DFT results

yttrium scandium aluminum oxide YScAl<sub>2</sub>O<sub>6</sub> (Pmn2<sub>1</sub>) by hybrid DFT (HSE06) -> theoretical band gap 6.71 eV
zirconium titanium tungsten nitride ZrTi<sub>2</sub>WN<sub>6</sub> (Pmm2) by DFT (r2SCAN) -> mean atomic volume 10.0 Å³/atom
magnesium cobalt palladium oxide MgCoPdO<sub>3</sub> (P2/m) by r²SCAN+U -> theoretical band gap 0.00 eV
zirconium tantalum vanadium selenide ZrTaV<sub>2</sub>Se<sub>6</sub> (P-1) by r²SCAN+rVV10 -> maximum on-site magnetic moment 1.97 Bohr magnetons, spontaneous magnetization 0.00 T, abs((N_↑ − N_↓)/(N_↑ + N_↓)) at E<sub>F</sub> 0.00 %, energy by which FM order is favored over the best competing order -21 meV per magnetic atom